DFT results

Cu2 Fe1 Ga1 S4 (C2) | SCAN+rVV10 | density of states within about 0.4 eV of the Fermi level 0.314 states/eV per atom | spin polarisation near the Fermi level -25.67 % | largest spin moment on one atom 3.614 μB